Calculated properties

Task: estimate the r²SCAN result for Fe2Co3Ni4 in C2/m.
Answer: separation of the closest pair of atoms 2.426 Å

Task: estimate the PBE0 result for a neutral vacant I site (site 1 of 2) in Br1 I2 Nb1 O1 in C2 (30-atom simulation cell).
Answer: calculated HOMO-LUMO energy gap ΔE_HL 1.704 eV and M_tot per cell 1 Bohr magnetons

Q: What does GGA-PBEsol give for the (001) surface of ScGaAl in Pnma (7.9 Å film)?
A: The E_vac − E_F is 3.39 eV.

Q: What does PET-MAD-S 1.6 (machine-learned potential) give for Hg2 Mg2 Se1 Te3 in Pm?
A: The compression modulus is 39 GPa.